Calculated properties

Ca2Cu2Ga [Immm]
functional: DFT-r2SCAN
volume: 20.5 Å³ per atom

Hf3Nb2Si3 [P63/mcm]
functional: DFT-r2SCAN
net moment: 0.00 μB per atom

Rb2Sr(O2)2 [I-42d]
functional: DFT-r2SCAN
net moment: 0.00 μB per atom

Mn3IrSi [P2_13]
functional: DFT-PBE
volume: 13.2 Å³ per atom

TiCuSiH [P4/nmm]
functional: DFT-r2SCAN
density: 5.53 g/cm³
energy above competing phases: 16 meV/atom
cohesive energy: 4.31 eV/atom
states at Fermi level: 0.19 per eV per atom

LiB3O5 [C2]
functional: DFT-r2SCAN
energy of formation: -2.51 eV per atom
measured: Li2B6O10 (Pna21): formation enthalpy = -1113.7 kcal/mol (polycrystal, 298 K, solution calorimetry)

Na3O(N3) [R-3m]
functional: r2SCANh
energy of formation: -0.58 eV per atom

RbPCl6 [R-3m]
functional: r2SCAN+rVV10
energy of formation: -1.16 eV per atom

ZrMoP (10-10) surface [P-62m]
functional: DFT-r2SCAN
surface energy: 2.33 J/m²

Ba2PbWO6 [R-3]
functional: HSEsol
energy of formation: -2.40 eV per atom

ScPtGe [Pnma]
functional: DFT-r2SCAN
bulk modulus: 148 GPa

La3YSe6 [R-3c]
functional: r2SCAN+rVV10
density: 5.99 g/cm³
energy above competing phases: 57 meV/atom
cohesive energy: 5.59 eV/atom